Calculated properties

Formula; Symmetry; System; Theory; Remark; ¹⁷⁷Hf Fermi contact hyperfine interaction [MHz]; Dipolar ¹⁷⁷Hf hyperfine coupling constant T (A∥ = a_iso + 2T) [MHz]
HfO2; Pca21; C on O's site next to Zr on Hf's site, charge -1, spin 1/2, on the O site with 4 Hf at a mean 2.18 Å, about C1 symmetry, nucleus: Hf with 7 O at 2.04 to 2.25 Å, 4.22 Å from the atom with the most spin; hybrid DFT (HSE06); "this charge is never the stable one; the electron may be partly the host's own; the isotropic part lacks core polarization"; 9.62; 0.58